Simulation summary

According to r2SCAN+rVV10, C5H6ClNO4S2 (space group P21/c) has an E_form of -0.51 eV per atom.
At the r2SCAN+U level, RbCoSbF6 (space group P3) shows an E_form of -2.54 eV per atom.
According to r²SCAN, Ru4Pt3 (space group I4/mmm) has a Ru–Ru nearest-neighbor distance of 2.59 Å and a Pt–Pt nearest-neighbor distance of 2.71 Å.
According to r²SCAN, Ta4PtSi (space group P4/mcc) has a ρλ figure of merit along the worst transport axis of 20.7 ×10⁻¹⁶ Ω m².
According to r²SCAN, Cu4In (space group Imma) has a Cu–Cu nearest-neighbor distance of 2.43 Å and a nearest-neighbour Cu–In distance of 2.65 Å.
According to r²SCAN, Na4Er3InO8 (space group R-3m) has a nearest-neighbour Er–O distance of 2.24 Å, a nearest-neighbour In–O distance of 2.24 Å and a nearest-neighbour Na–O distance of 2.47 Å.
According to r2SCAN+U, BaFe2(P2O7)2 (space group C2/c) has a shear modulus of elasticity of 47.6 GPa, an E of 114 GPa, a Poisson's ratio of 0.20, a mass density of 3.76 g/cm³, a hydrostatic bulk modulus of 60.6 GPa and a universal anisotropy index A^U of 0.90.
According to r²SCAN, Sc2MgZr (space group P4mm) has an electric field gradient Vzz at Mg of -0.51 ×10²¹ V/m², an asymmetry parameter η of the Mg EFG tensor of 0.00, a Mg NQCC (absolute value) of 2.48 MHz, a maximum magnesium nuclear quadrupole resonance (NQR) frequency of 0.743 MHz, an electric field gradient Vzz at Zr of 2.70 ×10²¹ V/m² and an asymmetry parameter η of the Zr EFG tensor of 0.00.
According to r²SCAN, Ni5Cu2Ga (space group I4/mmm) has a 450 nm reflectance of 61 %, a 550 nm reflectance of 67 %, a 633 nm reflectance of 68 % and a 650 nm reflectance of 69 %.
At the r²SCAN level, Y4MnSn8 (space group Pmm2) shows a net magnetic moment μ of 0.00 μ_B/atom.
At the r2SCAN+rVV10 shifted to the HSE06 gap level, Cs2RbPuCl6 (space group P21/c) shows a lowest photon energy with direct absorption coefficient α_dir ≥ 1 μm⁻¹ of 6.04 eV, a calculated onset energy in excess of the band gap Eg of 2.29 eV, a lowest photon energy with direct absorption coefficient α_dir ≥ 10 μm⁻¹ of 6.31 eV, an α at 589 nm (direct transitions only) of 0.00 per μm and an ideal PCE at 0.5 μm absorber thickness (direct transitions only) of 0.0 %.
According to r²SCAN, BaSr3Pt8 (space group R3m) has a Pt–Pt nearest-neighbor distance of 2.75 Å, a nearest-neighbour Sr–Pt distance of 3.22 Å and a nearest-neighbour Ba–Pt distance of 3.26 Å.
At the r²SCAN level, CaCuAu4 (space group C2/m) shows a Cu–Cu nearest-neighbor distance of 2.40 Å, a nearest-neighbour Cu–Au distance of 2.55 Å and a nearest-neighbour Ca–Au distance of 2.96 Å.
At the r2SCAN shifted to the HSE06 gap level, AuRhF6 (space group R-3) shows a calculated onset energy in excess of the band gap Eg of 0.00 eV, a lowest photon energy with direct absorption coefficient α_dir ≥ 10 μm⁻¹ of 1.51 eV, an α at 589 nm (direct transitions only) of 66 per μm and an ideal PCE at 0.5 μm absorber thickness (direct transitions only) of 30.1 %.
According to r²SCAN, PdAuF6 (space group P-1) has a nearest-neighbour Pd–F distance of 1.91 Å and a nearest-neighbour Au–F distance of 2.09 Å.
According to r²SCAN, Ce2CrRhP2O2 (space group P-4m2) has a V/N of 16.3 Å3/atom.